Calculations on TaN (10-11) (P-6m2) on top of monoclinic Pb₂O₃ (100) with r2SCAN+rVV10 with HSE06 band edges (remark: this method failed a lab check: a barrier's change between two metals on one substrate) yield an electron barrier of 0.52 eV and a hole barrier of 1.47 eV.
With r2SCAN+rVV10 with HSE06 band edges, we obtain for tetragonal MoSi₂ (001) on top of orthorhombic ScAlN₂ (010) [wurtzite (10-10)] (remark: this method failed a lab check: a barrier's change between two metals on one substrate) an electron barrier of 1.23 eV and a hole barrier of 2.98 eV.
With r2SCAN+rVV10, we obtain for delafossite PtCoO₂ (01-12) on α-MoGe₂ (001) a work of separation of 3.00 J/m², a shortest distance across of 2.02 Å and a contact potential of 0.66 eV.
With r2SCAN with HSE06 band edges, we obtain for diamond (110) contacted by Sc₃CoC₄ (remark: this method failed its lab check) an electron barrier of 4.37 eV and a hole barrier of 0.93 eV.
Calculations on amorphous SiO₂/largely crystalline HfO₂ with a mixed oxide layer of 75% Li and 25% Ca with r2SCAN with HSE06's opening (remark: a learned potential made the glass) yield a calculated slab gap of 4.848 eV.
Calculations on rhombohedral GeTe (11-20)/zircon-type ZrSiO₄ (100) with r2SCAN+rVV10 with HSE06 band edges yield a valence offset (film less substrate) of 4.39 eV and a conduction offset (film less substrate) of -1.39 eV.
With a dielectric-dependent hybrid with spin–orbit coupling, we obtain for the Sr₀.₅Pb₀.₅Hf₀.₂₅Sn₀.₇₅O₃/SrSn₀.₂₅Hf₀.₇₅O₃ heterojunction grown on NdScO₃(001) (remark: this method failed a lab check: barrier for electrons) an electron barrier from the first layer into the second of 1.367 eV.
Calculations on a 4H-SiC channel with an a-Ti₀.₈La₀.₂O₁.₃₈N₀.₃₅ dielectric with dielectric-dependent PBE0 (remark: a learned potential made the glass) yield a calculated insulator gap of 3.558 eV.